Relaxed structures from a DFT study of interstitial O near the interface of amorphous HfO2 on amorphous SiO2

They can include metastable forms and reference structures, such as a clean host or a free molecule. Learned potentials proposed many of the starting structures, and made any amorphous part.

A periodic cell (Hf40O151Si35, charge -2), relaxed in r2SCAN:
226
Lattice="11 0 0 0 11 0 0 0 24.3671" pbc="T T T"
O 6.957 3.668 0.091
Hf 8.02 7.349 0.127
Si 7.944 2.37 0.204
Hf 3.265 10.712 0.218
O 1.149 3.218 0.543
O 0.729 8.685 0.518
O 6.976 1.246 0.941
Hf 4.319 7.566 0.876
O 9.258 2.813 1.097
Hf 10.57 4.622 1.109
O 6.222 8.014 1.242
O 1.595 0.211 1.279
Hf 10.767 10.347 1.337
O 9.011 8.711 1.389
O 8.709 5.823 1.492
Hf 7.223 10.064 1.471
O 3.949 0.867 1.869
O 3.406 9.241 1.876
O 8.982 0.138 1.964
Hf 2.175 2.052 2.06
O 0.659 5.838 2.258
O 4.175 3.372 2.516
O 3.457 6.681 2.463
Hf 5.635 1.942 2.688
O 0.154 1.395 2.907
O 5.814 10.771 2.921
O 7.359 2.999 2.996
O 0.197 9.102 2.974
Hf 9.237 1.87 3.107
O 9.821 4.106 3.23
Hf 7.911 4.955 3.226
Hf 1.645 7.615 3.205
O 7.544 9.138 3.308
O 1.532 3.428 3.412
Hf 9.331 8.266 3.411
Hf 3.715 10.431 3.496
O 5.997 5.492 3.646
Hf 4.032 5.071 3.671
O 2.525 0.969 3.924
Hf 0.406 4.96 4.31
O 8.363 6.654 4.333
O 8.191 0.579 4.37
O 10.937 7.08 4.385
O 2.756 8.734 4.464
O 5.355 1.665 4.627
O 2.212 5.96 4.57
Hf 6.673 10.101 4.857
Hf 1.136 1.953 5.024
O 10.021 2.303 5.18
O 4.681 10.164 5.218
O 3.898 3.869 5.312
O 9.307 9.077 5.306
O 7.678 4.42 5.466
O 6.17 8.163 5.455
O 4.504 6.274 5.579
O 0.314 0.139 5.735
Hf 6.57 6.21 5.741
O 1.293 3.865 5.817
O 10.212 5.284 6.017
Hf 9.226 0.315 6.087
Hf 4.142 8.357 6.138
Hf 9.879 7.286 6.214
Hf 4.471 2.194 6.347
O 2.45 1.647 6.631
Hf 9.13 3.606 6.599
Hf 2.773 5.142 6.579
O 7.315 10.639 6.697
O 8.101 6.809 7.068
O 0.502 8.02 7.119
O 8.402 1.822 7.151
Hf 0.841 10.057 7.308
O 3.153 7.02 7.415
O 2.8 9.721 7.364
O 4.92 0.556 7.534
O 5.95 2.892 7.568
O 9.809 10.323 7.797
O 3.464 3.688 7.931
O 5.108 8.726 7.893
O 0.033 3.051 8.011
O 1.299 5.483 8.032
O 5.904 5.787 8.038
Hf 6.794 0.992 8.241
Hf 1.864 2.258 8.541
O 8.835 4.251 8.501
O 0.905 0.488 8.729
Hf 1.723 7.389 8.801
Hf 7.861 6.066 8.966
Hf 4.069 10.332 8.961
Hf 5.162 4.027 9.225
O 9.87 6.511 9.224
Hf 10.872 4.626 9.263
Hf 4.963 7.377 9.37
O 3.37 1.262 9.5
O 0.497 8.954 9.536
O 8.486 1.164 9.642
O 6.132 10.451 9.585
O 3.235 8.471 9.665
O 6.996 7.629 9.803
Hf 10.112 10.873 9.768
O 3.864 5.784 9.898
O 6.028 2.223 10.018
O 6.91 4.667 10.19
O 1.423 3.52 10.289
O 1.137 6.265 10.502
Hf 8.026 2.953 10.585
O 9.131 9.303 10.66
O 9.89 3.731 10.913
Hf 10.486 7.702 10.886
O 4.049 3.636 10.973
Hf 7.118 9.376 11.023
O 10.871 0.954 11.187
O 5.172 8.348 11.299
O 3.927 10.58 11.272
Hf 4.236 1.669 11.398
Hf 2.671 5.058 11.5
O 9.034 6.674 11.825
Hf 0.312 2.658 11.994
O 7.394 10.961 12.096
Si 4.251 9.324 12.244
O 2.457 1.947 12.37
O 7.922 2.459 12.434
O 0.449 7.914 12.552
O 5.487 1.591 12.881
O 7.36 8.243 12.943
O 1.165 4.386 12.993
O 3.643 5.854 12.987
Si 7.052 1.225 13.056
O 3.024 8.72 13.099
Si 8.469 7.042 13.285
O 5.332 9.794 13.392
O 0.458 1.92 13.841
Si 2.013 1.513 13.917
O 7.793 5.828 14.047
O 2.187 10.937 14.041
O 9.78 4.195 14.097
Si 0.139 7.653 14.116
Si 6.261 8.687 14.131
O 9.531 7.807 14.248
O 5.419 7.371 14.328
Si 0.322 4.623 14.45
Si 4.406 6.087 14.42
O 7.497 0.824 14.537
Si 2.394 9.408 14.451
O 0.544 6.204 14.657
O 5.231 4.797 14.844
O 2.958 2.302 14.934
O 0.991 8.765 14.907
Si 8.419 4.616 14.998
O 7.281 3.537 15.272
O 7.138 9.33 15.31
O 3.41 6.535 15.627
O 3.394 9.355 15.709
O 0.723 3.888 15.828
Si 7.634 10.833 15.777
Si 5.844 4.123 16.284
O 9.101 5.279 16.319
O 9.145 10.916 16.349
Si 3.557 2.193 16.462
O 5.102 2.606 16.455
O 3.286 0.651 16.899
O 0.286 1.428 16.882
O 6.632 0.23 16.967
Si 0.888 2.952 17.146
Si 4.043 6.323 17.14
O 4.485 4.813 17.244
Si 3.302 10.085 17.156
O 6.893 4.828 17.306
O 5.342 7.312 17.337
O 2.473 2.931 17.427
Si 9.999 0.653 17.521
Si 8.417 5.457 17.838
O 4.617 9.796 17.996
O 2.158 9.401 18.078
O 2.954 6.834 18.224
Si 6.067 10.402 18.216
O 9.146 1.773 18.334
O 9.975 6.283 18.394
O 0.138 3.447 18.502
O 7.692 6.745 18.534
Si 6.358 7.559 18.57
O 6.931 9.097 18.56
O 10.358 10.53 18.637
O 8.624 4.256 18.953
Si 2.339 8.081 19.037
Si 9.676 3.103 19.128
O 5.984 0.392 19.47
O 0.925 7.647 19.59
Si 10.408 7.082 19.68
O 5.609 7.245 19.988
O 9.633 8.482 20.144
Si 9.806 10.077 20.094
O 3.297 8.447 20.336
O 8.389 10.767 20.472
Si 6.998 0.535 20.691
O 9.707 2.813 20.76
O 7.183 2.113 20.889
O 10.386 6.119 21.038
Si 4.487 7.614 21.061
O 10.857 10.706 21.193
Si 8.372 2.86 21.67
O 3.806 6.282 21.703
O 6.263 10.94 22.005
O 7.825 4.331 22.075
O 5.263 8.49 22.242
Si 0.384 0.266 22.597
O 0.961 1.805 22.558
O 5.17 4.242 22.627
Si 10.607 6.553 22.564
O 0.981 7.482 22.567
O 2.56 4.063 22.772
Si 3.822 5.129 22.845
Si 6.06 9.697 22.977
O 1.705 10.25 22.957
O 8.531 2.043 23.091
O 9.38 7.42 23.123
Si 6.648 4.622 23.156
Si 1.922 2.751 23.486
Si 1.539 8.633 23.513
O 6.715 6.147 23.613
O 10.739 5.331 23.663
O 10.414 0.014 23.84
O 7.437 9.301 23.756
O 3.127 8.567 23.862
O 3.047 1.748 24.099
O 3.888 5.882 24.273
O 5.22 10.235 24.287

A periodic cell (Hf40O151Si35), relaxed in r2SCAN:
226
Lattice="11 0 0 0 11 0 0 0 24.3671" pbc="T T T"
O 7.021 3.695 0.144
Si 7.994 2.384 0.224
Hf 8.046 7.367 0.15
Hf 3.326 10.786 0.192
O 1.237 3.287 0.567
O 0.808 8.759 0.566
O 7.019 1.256 0.93
Hf 4.343 7.631 0.875
O 9.318 2.808 1.103
Hf 10.612 4.621 1.139
O 1.655 0.296 1.242
O 6.256 8.047 1.233
O 9.041 8.719 1.39
Hf 10.834 10.431 1.385
O 8.74 5.836 1.483
Hf 7.259 10.085 1.472
O 4.002 0.901 1.848
O 3.438 9.289 1.855
O 9.011 0.148 1.981
Hf 2.253 2.118 2.062
O 0.668 5.873 2.267
O 4.167 3.385 2.513
O 3.469 6.717 2.452
Hf 5.661 1.96 2.693
O 0.168 1.38 2.9
O 5.837 10.794 2.921
O 7.384 3.013 2.979
O 0.209 9.141 2.991
Hf 9.246 1.88 3.114
O 9.829 4.129 3.23
Hf 7.917 4.973 3.204
Hf 1.643 7.637 3.192
O 7.552 9.139 3.297
O 1.519 3.458 3.401
Hf 9.346 8.285 3.398
Hf 3.733 10.458 3.482
O 5.993 5.504 3.627
Hf 4.02 5.099 3.665
O 2.556 1.012 3.906
Hf 0.399 4.991 4.324
O 8.361 6.665 4.324
O 8.176 0.59 4.363
O 10.932 7.104 4.391
O 2.756 8.762 4.447
O 5.362 1.691 4.623
O 2.207 5.982 4.569
Hf 6.676 10.093 4.842
Hf 1.129 1.968 4.983
O 10.009 2.309 5.161
O 4.686 10.172 5.206
O 3.888 3.883 5.309
O 9.287 9.091 5.301
O 7.657 4.42 5.436
O 6.155 8.165 5.434
O 4.486 6.285 5.564
O 0.295 0.15 5.67
Hf 6.551 6.215 5.692
O 1.282 3.873 5.812
O 10.189 5.293 6.021
Hf 9.21 0.322 6.069
Hf 4.124 8.362 6.115
Hf 9.837 7.296 6.202
Hf 4.456 2.198 6.331
O 2.431 1.632 6.602
Hf 9.098 3.602 6.563
Hf 2.761 5.147 6.579
O 7.307 10.626 6.693
O 8.379 1.818 7.137
O 8.06 6.79 7.054
O 0.465 8.024 7.13
Hf 0.839 10.065 7.214
O 2.788 9.71 7.321
O 3.148 7.016 7.439
O 4.891 0.549 7.517
O 5.925 2.875 7.581
O 9.814 10.292 7.753
O 3.427 3.677 7.924
O 5.086 8.727 7.877
O 0.006 3.029 7.99
O 1.257 5.491 8.026
O 5.829 5.754 8.045
Hf 6.775 0.956 8.213
Hf 1.83 2.227 8.491
O 8.799 4.225 8.472
O 0.902 0.435 8.682
Hf 1.668 7.394 8.798
Hf 7.788 6.015 8.931
Hf 4.028 10.328 8.927
Hf 5.116 3.987 9.222
Hf 10.823 4.609 9.225
O 9.777 6.465 9.28
Hf 4.896 7.349 9.314
O 3.339 1.267 9.488
O 8.44 1.093 9.626
O 3.183 8.478 9.646
O 0.419 8.91 9.599
O 6.095 10.421 9.57
Hf 10.097 10.761 9.727
O 6.93 7.568 9.802
O 3.782 5.771 9.908
O 5.969 2.181 10.034
O 6.873 4.609 10.173
O 1.39 3.515 10.263
Hf 7.984 2.89 10.544
O 1.066 6.247 10.499
O 9.055 9.231 10.652
O 9.843 3.683 10.877
Hf 10.405 7.641 10.916
O 4.001 3.624 10.995
Hf 7.047 9.325 10.98
O 10.836 0.882 11.124
O 3.888 10.569 11.239
O 5.115 8.304 11.274
Hf 4.204 1.652 11.377
Hf 2.583 5.038 11.427
Hf 0.268 2.595 11.884
O 9 6.613 11.978
O 7.339 10.876 12.118
Si 4.176 9.289 12.18
O 2.377 1.894 12.331
O 7.862 2.42 12.409
O 0.375 7.912 12.583
O 5.442 1.547 12.897
Si 7.011 1.169 13.014
O 0.982 4.34 12.973
O 3.444 5.886 12.989
O 7.26 8.198 12.987
O 2.933 8.688 13.016
Si 8.414 7.08 13.386
O 5.216 9.733 13.379
Si 1.856 1.446 13.835
O 0.313 1.878 13.762
O 2.038 10.879 14.015
Si 0.079 7.638 14.135
Si 6.136 8.645 14.133
O 9.593 4.182 14.281
O 7.722 5.943 14.299
O 9.48 7.869 14.332
Si 0.196 4.577 14.419
Si 4.272 6.034 14.36
O 5.316 7.293 14.381
Si 2.346 9.362 14.383
O 7.495 0.866 14.527
O 5.016 4.61 14.617
O 0.404 6.157 14.661
O 2.76 2.247 14.89
O 1.011 8.666 14.954
Si 8.394 4.78 15.22
O 6.996 9.343 15.309
O 3.442 9.322 15.575
O 3.413 6.315 15.727
Si 7.646 10.805 15.711
O 7.176 3.849 15.783
O 0.63 3.868 15.808
Si 5.559 3.953 16.003
O 9.193 10.758 16.235
Si 3.298 2.058 16.402
O 4.851 2.527 16.361
O 9.196 5.379 16.5
O 2.964 0.547 16.844
O 0.11 1.478 16.944
O 6.789 0.335 16.962
Si 3.335 10.001 17.04
Si 0.752 2.983 17.148
O 5.063 4.932 17.222
Si 4.145 6.28 17.182
O 2.357 2.923 17.406
O 5.192 7.497 17.433
Si 9.955 0.478 17.477
O 4.707 10.027 17.81
O 7.596 6.809 17.883
Si 8.966 6.021 17.957
O 2.353 9.118 17.966
O 8.571 2.661 18.137
Si 6.152 10.524 18.185
O 3.03 6.514 18.334
O 10.209 6.924 18.441
O 8.939 1.302 18.5
O 0.042 3.588 18.481
Si 6.403 7.653 18.5
O 6.962 9.171 18.552
O 10.354 10.411 18.634
Si 2.608 7.93 19.047
O 8.799 4.906 19.105
Si 9.572 3.509 19.164
O 6.039 0.448 19.474
O 1.252 7.71 19.834
Si 10.707 7.335 19.926
O 5.97 7.134 19.983
O 3.717 8.39 20.152
Si 9.871 10.217 20.191
O 9.89 8.628 20.452
O 8.39 10.729 20.57
Si 7.02 0.562 20.729
O 9.63 3.015 20.709
O 7.204 2.142 20.906
Si 4.788 7.543 21.032
O 10.535 6.169 21.054
O 10.9 0 21.166
O 4.005 6.257 21.628
Si 8.35 2.926 21.705
O 6.248 10.978 22.017
O 7.793 4.387 22.101
O 5.454 8.462 22.213
Si 0.419 0.373 22.643
O 0.981 1.909 22.609
Si 10.671 6.548 22.636
O 1.018 7.509 22.647
O 2.583 4.141 22.741
O 5.184 4.218 22.728
Si 3.868 5.167 22.842
O 1.712 10.306 22.936
Si 6.141 9.717 22.989
O 8.576 2.095 23.091
O 9.392 7.368 23.122
Si 6.654 4.647 23.233
Si 1.987 2.831 23.498
Si 1.584 8.703 23.543
O 10.794 5.298 23.671
O 6.697 6.175 23.667
O 3.187 8.652 23.82
O 7.521 9.348 23.759
O 10.44 0.054 23.86
O 3.126 1.816 24.058
O 3.868 5.981 24.229
O 5.273 10.225 24.287

A periodic cell (Hf40O151Si35), relaxed in r2SCAN:
226
Lattice="11 0 0 0 11 0 0 0 24.3671" pbc="T T T"
Hf 3.446 10.717 0.145
Si 8.015 2.312 0.225
O 6.93 3.539 0.252
Hf 7.937 7.289 0.291
O 1.193 3.263 0.545
Hf 4.435 7.407 0.712
O 7.099 1.128 0.897
O 1.037 8.596 0.908
O 9.329 2.732 1.113
Hf 10.591 4.558 1.136
O 6.254 8.148 1.257
O 1.789 0.221 1.359
O 9.017 8.615 1.421
O 8.707 5.757 1.519
Hf 7.341 10.054 1.502
Hf 10.951 10.477 1.569
O 3.801 9.303 1.665
O 4.13 0.9 1.769
Hf 2.386 2.124 1.994
O 9.072 0.08 2.066
O 0.674 5.817 2.224
O 3.5 6.67 2.333
O 4.203 3.374 2.499
Hf 5.709 1.941 2.696
O 0.178 1.262 2.923
O 5.909 10.807 2.92
O 7.431 2.972 2.989
Hf 1.586 7.605 3.032
O 0.173 9.165 3.114
Hf 9.267 1.846 3.151
O 9.86 4.079 3.224
O 1.527 3.398 3.347
Hf 7.943 4.924 3.277
Hf 9.338 8.276 3.449
O 7.56 9.13 3.356
Hf 3.781 10.402 3.361
Hf 4.052 5.117 3.632
O 6.03 5.5 3.619
O 2.66 1.021 3.847
O 2.807 8.715 4.239
Hf 0.449 4.944 4.29
O 10.944 7.05 4.336
O 8.19 0.583 4.391
O 8.376 6.654 4.364
O 2.241 5.951 4.497
O 5.443 1.69 4.63
Hf 1.196 1.913 4.932
Hf 6.668 10.117 4.863
O 4.666 10.163 5.139
O 10.055 2.281 5.159
O 3.933 3.879 5.273
O 9.331 9.067 5.35
O 7.698 4.408 5.454
O 4.505 6.285 5.523
O 6.164 8.17 5.451
O 0.337 0.126 5.685
Hf 6.574 6.224 5.714
O 1.335 3.834 5.774
O 10.244 5.256 6.003
Hf 9.246 0.299 6.078
Hf 4.123 8.363 6.058
Hf 9.887 7.252 6.194
Hf 4.494 2.201 6.304
Hf 2.792 5.135 6.532
O 2.476 1.625 6.578
Hf 9.157 3.58 6.576
O 7.332 10.62 6.707
O 8.417 1.808 7.137
O 8.105 6.789 7.054
O 0.511 7.999 7.102
Hf 0.849 10.043 7.245
O 2.807 9.711 7.276
O 3.156 7.016 7.374
O 4.925 0.546 7.485
O 5.959 2.879 7.564
O 5.094 8.722 7.836
O 9.831 10.3 7.771
O 3.468 3.683 7.893
O 0.03 3.037 7.978
O 1.304 5.468 8.009
O 5.877 5.775 8.013
Hf 6.799 0.97 8.205
Hf 1.866 2.238 8.456
O 8.829 4.226 8.483
O 0.93 0.458 8.68
Hf 1.718 7.375 8.761
Hf 7.838 6.038 8.93
Hf 4.048 10.333 8.891
Hf 5.151 4.003 9.194
Hf 10.865 4.616 9.223
O 9.836 6.483 9.237
Hf 4.939 7.375 9.303
O 3.372 1.272 9.465
O 0.477 8.926 9.533
O 8.476 1.118 9.624
O 3.22 8.484 9.612
O 6.101 10.432 9.555
Hf 10.12 10.81 9.729
O 6.965 7.594 9.789
O 3.817 5.791 9.866
O 6.009 2.201 10.013
O 1.433 3.518 10.247
O 6.897 4.641 10.159
Hf 8.021 2.93 10.521
O 1.11 6.258 10.483
O 9.098 9.257 10.624
O 9.892 3.691 10.875
Hf 10.474 7.685 10.87
O 4.038 3.641 10.967
Hf 7.083 9.354 10.96
O 10.885 0.887 11.146
O 5.14 8.34 11.279
O 3.898 10.584 11.259
Hf 4.233 1.663 11.357
Hf 2.631 5.057 11.409
Hf 0.324 2.607 11.885
O 9.069 6.634 11.902
O 7.386 10.915 12.084
Si 4.226 9.326 12.216
O 2.434 1.921 12.351
O 7.889 2.466 12.386
O 0.43 8.016 12.535
O 5.478 1.57 12.869
O 1.044 4.368 12.946
O 3.506 5.947 12.942
O 7.312 8.215 12.919
Si 7.049 1.205 12.983
O 3.026 8.73 13.125
Si 8.471 7.099 13.305
O 5.301 9.778 13.386
O 0.373 1.914 13.772
Si 1.916 1.489 13.865
Si 0.133 7.709 14.084
Si 6.234 8.678 14.106
O 2.126 10.93 14.08
O 9.648 4.221 14.249
O 7.745 5.945 14.166
Si 4.312 6.109 14.327
O 9.523 7.887 14.262
Si 0.248 4.639 14.383
O 5.389 7.344 14.379
O 7.548 0.916 14.493
Si 2.417 9.416 14.481
O 5.036 4.678 14.599
O 0.465 6.221 14.575
O 2.803 2.302 14.926
O 1.044 8.717 14.954
Si 8.413 4.828 15.139
O 7.159 9.357 15.241
O 3.424 6.412 15.672
O 3.456 9.393 15.732
Si 7.611 10.878 15.704
O 7.2 3.919 15.763
O 0.69 3.986 15.794
Si 5.578 4.048 15.996
Si 3.343 2.141 16.44
O 4.889 2.628 16.387
O 9.166 5.516 16.393
O 9.05 0.008 16.452
O 6.484 0.276 16.774
O 3.038 0.64 16.932
O 0.175 1.594 16.895
Si 0.803 3.096 17.131
Si 4.122 6.388 17.145
O 5.063 5.05 17.19
Si 3.324 10.085 17.201
O 2.401 3.038 17.418
O 5.162 7.61 17.411
Si 9.913 0.815 17.569
Si 8.839 5.884 17.923
O 7.511 6.745 17.971
O 2.285 9.209 18.082
O 4.603 10.105 18.153
Si 6.12 10.566 18.16
O 2.991 6.608 18.289
O 9.06 1.974 18.352
O 0.036 3.68 18.452
O 10.072 6.713 18.533
Si 6.363 7.701 18.502
O 6.963 9.212 18.477
O 10.384 10.764 18.714
O 8.56 4.533 18.764
Si 9.574 3.328 19.091
Si 2.515 7.956 19.1
O 6.373 0.645 19.3
O 1.117 7.693 19.807
Si 10.563 7.353 19.922
O 5.88 7.196 19.971
O 9.735 8.718 20.245
Si 9.927 10.326 20.209
O 3.574 8.31 20.297
O 8.617 0.162 20.649
Si 7.024 0.368 20.731
O 9.572 3.221 20.73
O 7.113 2.512 20.897
O 10.385 6.259 21.111
Si 4.684 7.394 21.058
O 6.448 9.983 21.309
O 0.045 10.749 21.291
O 3.93 6.022 21.483
O 6.433 1.509 21.772
Si 8.358 3.159 21.794
O 7.766 4.561 22.38
O 5.362 8.03 22.429
O 2.498 3.966 22.599
O 0.921 1.762 22.676
Si 10.479 6.581 22.699
Si 0.426 0.212 22.776
O 5.134 4.134 22.781
Si 3.756 5.009 22.754
O 0.766 7.607 22.818
Si 6.125 9.455 22.783
O 8.628 2.197 23.074
O 9.119 7.299 23.122
O 1.726 10.199 23.165
Si 1.918 2.748 23.492
Si 6.516 4.596 23.454
O 5.136 10.463 23.561
O 10.674 5.302 23.684
O 3.197 8.467 23.819
Si 1.595 8.59 23.755
O 7.398 9.307 23.78
O 10.443 10.894 23.99
O 3.075 1.821 24.141
O 3.62 5.832 24.116
O 6.368 6.046 24.146

A periodic cell (Hf40O151Si35), relaxed in r2SCAN:
226
Lattice="11 0 0 0 11 0 0 0 24.3671" pbc="T T T"
O 6.984 3.703 0.061
Si 7.949 2.389 0.177
Hf 8.018 7.37 0.154
Hf 3.293 10.771 0.207
O 1.177 3.263 0.553
O 0.781 8.743 0.589
O 6.98 1.273 0.918
Hf 4.315 7.613 0.888
O 9.266 2.817 1.068
Hf 10.571 4.618 1.138
O 6.229 8.028 1.227
O 1.627 0.272 1.264
O 9.014 8.728 1.406
Hf 10.796 10.425 1.402
O 8.7 5.839 1.489
Hf 7.232 10.096 1.476
O 3.965 0.906 1.855
O 3.426 9.287 1.866
O 8.97 0.16 1.979
Hf 2.206 2.106 2.06
O 0.64 5.865 2.271
O 4.139 3.391 2.514
O 3.434 6.715 2.462
Hf 5.629 1.967 2.686
O 0.13 1.377 2.883
O 5.811 10.805 2.922
O 7.351 3.025 2.97
O 0.178 9.145 3.012
Hf 9.214 1.892 3.102
O 9.8 4.125 3.221
Hf 7.89 4.979 3.21
Hf 1.612 7.639 3.202
O 7.522 9.15 3.307
O 1.486 3.448 3.405
Hf 9.313 8.288 3.414
Hf 3.706 10.462 3.488
O 5.971 5.515 3.627
Hf 4.004 5.101 3.665
O 2.521 1.01 3.91
Hf 0.379 4.984 4.324
O 8.334 6.67 4.334
O 8.161 0.604 4.366
O 10.907 7.099 4.395
O 2.737 8.761 4.453
O 5.345 1.696 4.624
O 2.185 5.981 4.576
Hf 6.652 10.115 4.849
Hf 1.115 1.974 5.002
O 9.995 2.324 5.163
O 4.662 10.185 5.213
O 3.879 3.889 5.31
O 9.273 9.094 5.316
O 7.638 4.425 5.445
O 6.139 8.18 5.444
O 4.474 6.294 5.566
O 0.285 0.159 5.693
Hf 6.542 6.229 5.703
O 1.274 3.878 5.817
O 10.177 5.294 6.025
Hf 9.2 0.331 6.071
Hf 4.114 8.373 6.119
Hf 9.836 7.3 6.218
Hf 4.453 2.21 6.337
O 2.429 1.647 6.613
Hf 9.08 3.615 6.572
Hf 2.758 5.156 6.575
O 7.294 10.646 6.696
O 8.053 6.801 7.06
O 0.474 8.034 7.118
O 8.383 1.826 7.151
Hf 0.823 10.075 7.246
O 2.775 9.716 7.342
O 4.889 0.565 7.526
O 3.168 7.019 7.454
O 5.928 2.89 7.584
O 9.798 10.318 7.769
O 3.434 3.693 7.931
O 5.084 8.75 7.879
O 0.014 3.045 8.008
O 1.265 5.506 8.016
O 5.848 5.771 8.053
Hf 6.771 0.981 8.222
Hf 1.839 2.25 8.505
O 8.805 4.243 8.487
O 0.894 0.468 8.698
Hf 1.683 7.409 8.787
Hf 7.804 6.039 8.947
Hf 4.027 10.337 8.937
Hf 5.126 4.014 9.229
Hf 10.841 4.632 9.227
O 9.814 6.507 9.21
Hf 4.909 7.372 9.321
O 3.34 1.268 9.498
O 8.44 1.13 9.644
O 0.436 8.95 9.564
O 6.098 10.445 9.581
O 3.193 8.488 9.66
Hf 10.094 10.824 9.733
O 6.937 7.604 9.793
O 3.823 5.784 9.918
O 5.98 2.205 10.043
O 6.882 4.634 10.189
O 1.405 3.546 10.272
O 1.09 6.27 10.487
Hf 7.993 2.92 10.572
O 9.069 9.282 10.648
O 9.852 3.727 10.9
Hf 10.413 7.68 10.856
O 4.012 3.638 11.004
Hf 7.054 9.348 10.979
O 10.832 0.938 11.143
O 5.125 8.326 11.298
O 3.909 10.579 11.276
Hf 4.22 1.661 11.375
Hf 2.634 5.071 11.459
O 8.949 6.643 11.823
Hf 0.289 2.642 11.901
Si 4.183 9.297 12.22
O 7.315 10.877 12.155
O 2.39 1.895 12.309
O 7.874 2.416 12.434
O 0.353 7.879 12.543
O 5.438 1.579 12.913
Si 6.999 1.179 13.045
O 1.131 4.37 12.978
O 3.557 5.871 13.031
O 7.258 8.193 12.974
O 2.913 8.698 13.029
Si 8.386 7.021 13.266
O 5.203 9.713 13.451
Si 1.903 1.474 13.828
O 0.364 1.92 13.776
O 2.115 10.918 14.046
O 7.712 5.797 14.07
Si 0.064 7.628 14.098
O 9.772 4.249 14.18
Si 6.177 8.645 14.164
O 9.454 7.718 14.274
Si 0.355 4.626 14.425
Si 4.374 6.004 14.416
Si 2.294 9.374 14.384
O 5.387 7.285 14.463
O 7.427 0.871 14.571
O 5.144 4.591 14.651
O 0.55 6.207 14.671
O 2.827 2.297 14.851
O 0.885 8.769 14.878
Si 8.48 4.738 15.038
O 7.067 9.344 15.318
O 7.407 3.593 15.47
O 3.301 9.217 15.639
O 0.714 3.918 15.833
O 3.492 6.218 15.775
Si 7.644 10.828 15.761
Si 5.839 3.778 15.861
O 4.989 2.462 16.249
Si 3.424 2.076 16.335
O 9.185 10.9 16.276
O 9.041 5.467 16.37
O 3.161 0.563 16.779
O 0.291 1.442 16.847
O 6.776 0.263 17.046
Si 0.893 2.951 17.117
Si 3.308 10.005 17.05
O 5.929 4.691 17.242
Si 4.05 6.3 17.296
O 2.495 2.917 17.364
O 5.318 7.286 17.445
Si 9.988 0.673 17.462
O 4.71 9.799 17.748
O 4.559 4.79 17.793
Si 8.931 5.756 17.954
O 2.245 9.368 18.086
O 9.121 1.839 18.215
Si 6.103 10.387 18.206
O 7.692 6.665 18.313
O 2.885 6.782 18.289
O 0.156 3.468 18.474
O 10.239 6.553 18.481
Si 6.415 7.533 18.615
O 6.948 9.065 18.589
O 10.345 10.609 18.634
O 8.715 4.372 18.746
Si 9.669 3.124 19.052
Si 2.466 8.123 19.109
O 5.897 0.32 19.489
O 1.09 7.831 19.835
Si 10.589 7.284 19.879
O 5.804 7.138 20.064
Si 9.804 10.212 20.115
O 9.687 8.6 20.197
O 3.572 8.483 20.252
O 8.347 10.832 20.41
Si 6.939 0.559 20.683
O 9.623 2.878 20.666
O 7.128 2.144 20.817
O 10.442 6.202 21.085
Si 4.643 7.596 21.096
O 10.82 10.848 21.212
Si 8.311 2.883 21.628
O 3.847 6.316 21.689
O 7.786 4.361 22.01
O 6.271 10.982 22.026
O 5.37 8.498 22.256
Si 0.373 0.328 22.646
O 0.945 1.866 22.582
O 5.164 4.27 22.633
Si 10.628 6.582 22.655
O 1.002 7.499 22.654
O 2.552 4.12 22.761
Si 3.824 5.166 22.851
O 8.503 2.067 23.036
Si 6.107 9.735 23.008
O 1.682 10.286 22.957
Si 6.648 4.658 23.141
O 9.391 7.457 23.148
Si 1.936 2.802 23.489
O 6.734 6.184 23.578
Si 1.555 8.687 23.564
O 10.731 5.322 23.68
O 3.158 8.632 23.843
O 7.484 9.351 23.774
O 10.409 0.054 23.883
O 3.075 1.796 24.064
O 3.885 5.937 24.264
O 5.249 10.259 24.301
